Computed values

Ca3Pd2In3Ge [P-62m]
functional: DFT-r2SCAN
mean interband ε2 from 800 to 2500 nm: 39